First-principles data

Q: What does r2SCAN meta-GGA give for Pd2Au2Zn (I4/mmm)?
A: The formation energy from the elements is -0.33 eV/atom.

Task: estimate the GGA-PBEsol result for GaAlIn2As2PSb (Pm).
Answer: formation energy from the elements -0.19 eV/atom

Q: What does PET-OMat-S (machine-learned potential) give for AgSn2As3 (Cc)?
A: The formation energy from the elements is -0.02 eV/atom.

Q: What does DFT-LDA give for K2OsO2BrCl3 (Fmm2)?
A: The formation energy from the elements is -1.46 eV/atom.